First-principles data

Σ3 (111)[1-10] symmetric tilt grain boundary of CsCl-structured RuAl with substitutional Ru on Al sites (segregant areal density 1.62 nm^-2) was studied in GGA-PBEsol (remark: not checked against measurements), where its segregation energy from the same sort of site in bulk RuAl (negative if bound) (most stable site) equals -0.65 eV.

A C atom (in C3H8Si; bonded to 2 H and Si, and to Si of the surface) of reacted SiMe3Cl (split into C3H8Si (on N and Si), H (on N) and Cl (on Si)) on clean β-Si3N4(0001) surface (adsorbed at an areal density of 0.67/nm²) was studied in r2SCAN ΔSCF on r2SCAN+rVV10 geometries (remark: its lab check passed, but had no case like this; the surface is metastable, as it has a lower form; other products may be lower), where its core-level C 1s binding energy (from the vacuum level of the adsorbate-free surface, calibrated to one measured line) equals 288.82 eV.